Simulation summary

Nb₇Ru₆B₈ [#175], point defect Ga_B (6-fold site), 1/16 substitution / PBEsol / density of states within about 0.4 eV of the Fermi level: 0.431 states/eV per atom
SrCu₂SnSb₂ [#164] / r²SCAN / density of states within about 0.4 eV of the Fermi level: 0.179 states/eV per atom
Ti₃Ga₂N [#213] / r²SCAN / density of states within about 0.4 eV of the Fermi level: 0.683 states/eV per atom
Mg₂Pt₉Ag [#123], point defect Zn_Mg, 1/4 substitution / r²SCAN / density of states within about 0.4 eV of the Fermi level: 0.741 states/eV per atom
CaNi2In2 [I4/mmm], neutral Ca-on-Ni antisite, 25-atom cell / HSEsol / density of states within about 0.4 eV of the Fermi level: 0.460 states/eV per atom
Pd₇Au₃Zn₂ [#69], point defect Ga_Zn, 1/6 substitution / r²SCAN / density of states within about 0.4 eV of the Fermi level: 0.642 states/eV per atom
HfFe₄Al [#216] / HISS / density of states within about 0.4 eV of the Fermi level: 0.532 states/eV per atom / spin polarisation near the Fermi level: -40.46 % / largest spin moment on one atom: 2.941 μB
Cu₄In [#15], point defect Sn_In, 1/6 substitution / PBEsol / density of states within about 0.4 eV of the Fermi level: 0.296 states/eV per atom
Sr₂MgAl₇ [#115] / r²SCAN / density of states within about 0.4 eV of the Fermi level: 0.235 states/eV per atom
Sc₂Cu₂Si₃ [#11], neutral point defect Cu_Sc (9-fold site), supercell of 28 atoms / HSE06 / density of states within about 0.4 eV of the Fermi level: 0.188 states/eV per atom
Ti₃W₃Al₂C₄ [#156] / SG4 / density of states within about 0.4 eV of the Fermi level: 0.461 states/eV per atom
Ba₂Ti₅O₉ [#123], point defect La_Ba, 1/4 substitution / r²SCAN / density of states within about 0.4 eV of the Fermi level: 0.313 states/eV per atom
TaMo₂Si₆ [#21], neutral point defect Vac_Mo, supercell of 36 atoms / PBEsol / density of states within about 0.4 eV of the Fermi level: 0.311 states/eV per atom
CoPt₃ [#221], point defect Cd_Pt, 1/24 substitution / r²SCAN / density of states within about 0.4 eV of the Fermi level: 0.755 states/eV per atom / spin polarisation near the Fermi level: -22.46 % / net spin moment of the cell: 22.57 μB / largest spin moment on one atom: 2.213 μB
TaNbSe8 [P422], S substituting for Se, 12.5% S / MS2 / density of states within about 0.4 eV of the Fermi level: 0.246 states/eV per atom
RhPt4Cu7 [P-3m1], Ag substituting for Pt (site 1 of 2), 25% Ag / PBEsol / density of states within about 0.4 eV of the Fermi level: 0.521 states/eV per atom
YPdAuZn₅ [#12] / PBEsol / density of states within about 0.4 eV of the Fermi level: 0.369 states/eV per atom
Heusler TiCu₂Al, point defect In_Al, 1/8 substitution / PBEsol / density of states within about 0.4 eV of the Fermi level: 0.475 states/eV per atom
Ba₃Au₈Sn₃ [#2] / r²SCAN / density of states within about 0.4 eV of the Fermi level: 0.394 states/eV per atom
La₂PtAl₃ [#166], point defect In_Al, 1/12 substitution / HSE06 / density of states within about 0.4 eV of the Fermi level: 0.475 states/eV per atom
Ba₇BiSb₂O₂ [#139], neutral point defect Vac_Sb, supercell of 24 atoms / r²SCAN (remark: doubtful) / density of states within about 0.4 eV of the Fermi level: 0.557 states/eV per atom
In₅Bi₂Te [#42], neutral point defect Vac_Te, supercell of 32 atoms / HSE06 / density of states within about 0.4 eV of the Fermi level: 0.419 states/eV per atom
Pt₂CuGa [#139], neutral point defect Ga_Cu, supercell of 32 atoms / PBEsol / density of states within about 0.4 eV of the Fermi level: 0.249 states/eV per atom
TiCr2 [Fd-3m], Co substituting for Cr, 6.25% Co / r²SCAN / density of states within about 0.4 eV of the Fermi level: 0.679 states/eV per atom
Ta2Co [I4/mcm], W substituting for Ta, 1 in 16 / LDA / density of states within about 0.4 eV of the Fermi level: 0.928 states/eV per atom
Ni2AuSe3 [P-3m1] / PBEsol / density of states within about 0.4 eV of the Fermi level: 0.401 states/eV per atom
FeCoPtNi [#47], point defect Cu_Co, with 25% copper / r2SCAN+rVV10 / density of states within about 0.4 eV of the Fermi level: 0.499 states/eV per atom / spin polarisation near the Fermi level: -43.69 % / net spin moment of the cell: 22.26 μB / largest spin moment on one atom: 3.185 μB
TaIrCu₄ [#216] / MS-PBEl / density of states within about 0.4 eV of the Fermi level: 0.354 states/eV per atom
Ca₂MgZn₄Al₃ [#21], point defect Ge_Al (5-fold site), 1/9 substitution / PBEsol / density of states within about 0.4 eV of the Fermi level: 0.406 states/eV per atom
RhPdCuIn [#216], neutral point defect Vac_In, supercell of 32 atoms / MS-PBEl / density of states within about 0.4 eV of the Fermi level: 0.734 states/eV per atom
keithconnite (Pd₂₀Te₇), point defect Br_Te (12-fold site), 1/14 substitution / r²SCAN / density of states within about 0.4 eV of the Fermi level: 0.445 states/eV per atom
Mg₅La₂Y [#12], point defect Zr_Y, 1/4 substitution / SCAN+rVV10 / density of states within about 0.4 eV of the Fermi level: 0.773 states/eV per atom